Calculated properties

## ordered MgSnAs1.5P0.5 (#5), K at an interstitial site
r2SCAN+rVV10 results
remark: may include the filling of a band
binding energy of one added K atom: -1.69 eV
voltage for one added K atom: -1.69 V